First-principles data

Within r²SCAN+rVV10, bilayer RhTeCl (remark: this method failed a lab check: normal stiffness) is found to have a normal stiffness of 45.6 GPa/nm.